DFT results

Crystal	Case	Theory	Remark	a_iso(¹¹⁵In) [MHz]	Smallest-magnitude eigenvalue of the In-115 hyperfine matrix [MHz]	A_mid(¹¹⁵In) (hyperfine principal value of intermediate magnitude) [MHz]	¹¹⁵In hyperfine interaction along the principal axis of strongest coupling [MHz]
amorphous indium gallium zinc oxide with an atomic ratio of In:Ga:Zn = 5:1:6	In atom (neighbours O at 2.04, 2.08, 2.12, 2.25 and 2.25 Å; nearest metal Zn at 3.03 Å; 4.82 Å from the defect) at an O vacancy holding one H (charge 0; as H on metal; the missing O was bonded to 2 In and 2 Zn; nearest metals In at 1.6 Å, In at 2.1 Å, Zn at 2.3 Å, Zn at 3.1 Å and Zn at 3.5 Å)	LAK on r2SCAN geometries	not checked against measurements; a learned potential made the glass; it may ionize in a larger cell; the isotropic part lacks core polarization; this form is never the stable one in HSE06	76.4	74.1	74.1	81.1
amorphous indium gallium zinc oxide with an atomic ratio of In:Ga:Zn = 4:1:1	In atom (neighbours O at 2.03, 2.19, 2.24, 2.31 and 2.39 Å; nearest metal Ga at 3.26 Å; 1.79 Å from the defect) at an O vacancy with one H 4.0 Å away (charge 0; as H on metal; the missing O was bonded to 3 In and 1 Ga; the metals nearest to the vacant site are In at 1.8 Å, In at 1.9 Å, In at 2.5 Å, In at 3.3 Å and In at 3.4 Å)	r2SCAN	not checked against measurements; a learned potential made the glass; it may ionize in a larger cell; this method's Ga and In couplings were 30 to 70% too small in two measured radicals; the isotropic part lacks core polarization; this form is never the stable one in HSE06	1588	1541	1546	1677